Calculated properties

1. OH-terminated α-cristobalite SiO2(101) with 4.9 OH nm⁻² as single silanols, reaction O-Zr(NEtMe)(OH)2* + H2O → O-Zr(OH)3* + HNEtMe (co-reactant's ligand exchange; following O-H* + Zr(NEtMe)4 → O-Zr(NEtMe)3* + HNEtMe and then O-Zr(NEtMe)3* + H2O → O-Zr(NEtMe)2(OH)* + HNEtMe and then O-Zr(NEtMe)2(OH)* + H2O → O-Zr(NEtMe)(OH)2* + HNEtMe; the grafted Zr is bonded to one O and one OH of the surface), 1.63 nm² surface cell: transition-state theory on HSE06-D3(BJ)//r2SCAN+rVV10 (remark: r2SCAN+rVV10 missed its lab check on barriers) log10 of the rate constant of crossing the barrier in s⁻¹ (from the adsorbed state, 100 °C) 10.9, log10 of the rate constant of crossing the barrier in s⁻¹ (from the adsorbed state, 200 °C) 11.1, log10 of the rate constant of crossing the barrier in s⁻¹ (from the adsorbed state, 300 °C) 11.2, log10 of the rate constant of crossing the barrier in s⁻¹ (from the adsorbed state, 400 °C) 11.3